DFT results

GGA-PBE predicts that Cd$_{2}$HgZnS$_{4}$ in #156 has a lowest optical phonon at the zone centre (negative if imaginary) of 27.19 cm⁻¹.
GGA-PBE gives ScLuO3 in R-3c a lowest optical phonon at the zone centre (negative if imaginary) of -237.8 cm⁻¹.
PET-MAD-S 1.6+D3(BJ) (machine-learned potential) predicts that SnTiSSe$_{3}$ in #156 has a lowest optical phonon at the zone centre (negative if imaginary) of 29.14 cm⁻¹.
PET-MAD-S 1.6+D3(BJ) (machine-learned potential) predicts that Rb2CdF2Cl2 in P4/mmm has a lowest optical phonon at the zone centre (negative if imaginary) of 52.23 cm⁻¹.
MACE-MPA-0 (machine-learned potential) gives Ti3AuC in Pm-3m (on the lattice of Ti3TlC) a lowest optical phonon at the zone centre (negative if imaginary) of 56.42 cm⁻¹.
GGA-PBEsol predicts that InAlPAs in #25 has a lowest optical phonon at the zone centre (negative if imaginary) of 76.16 cm⁻¹.
CHGNet 0.3.0 (machine-learned potential) predicts that Mn$_{3}$O$_{4}$ in #227 has a lowest optical phonon at the zone centre (negative if imaginary) of -451.2 cm⁻¹.
PET-OMAD-S+D3(BJ) (machine-learned potential) predicts that Cu$_{2}$In$_{2}$S$_{3}$Se in #5 (+1% axial strain in the [010] direction) has a lowest optical phonon at the zone centre (negative if imaginary) of 57.51 cm⁻¹.
PET-OMat-S (machine-learned potential) predicts that Nb$_{2}$Ni$_{3}$Ag in #166 has a lowest optical phonon at the zone centre (negative if imaginary) of 30.55 cm⁻¹.
GGA-PBE predicts that Al$_{3}$PAs$_{2}$ in #119 has a lowest optical phonon at the zone centre (negative if imaginary) of 92.20 cm⁻¹ and a mean electronic relative permittivity of 9.064.
r²SCAN gives a two-dimensional crystal of TiSe$_{2}$ (isotropic in-plane strain of +1.5%) a lowest optical phonon at the zone centre (negative if imaginary) of 116.1 cm⁻¹.
GGA-PBE predicts that cubic perovskite CsMgF$_{3}$ has a lowest optical phonon at the zone centre (negative if imaginary) of 143.7 cm⁻¹, a mean electronic relative permittivity of 2.410, a long-wavelength refractive index (mean over directions) of 1.552 and a birefringence (extraordinary less ordinary index) of 0.000.
SevenNet-l3i5 (machine-learned potential) predicts that TlNbO3 in Pbcm has a lowest optical phonon at the zone centre (negative if imaginary) of -35.55 cm⁻¹.
CHGNet 0.3.0 (machine-learned potential) gives B1 YAs (-2.25% [001] uniaxial strain, lateral dimensions fixed) a lowest optical phonon at the zone centre (negative if imaginary) of 122.4 cm⁻¹.
GGA-PBE predicts that ordered Sc$_{0.5}$In$_{0.5}$N in #166 has a lowest optical phonon at the zone centre (negative if imaginary) of 129.2 cm⁻¹.
GGA-PBEsol predicts that WC-type MoN in P-6m2 (-1% biaxial strain in the (10-10) plane) has a lowest optical phonon at the zone centre (negative if imaginary) of 520.0 cm⁻¹.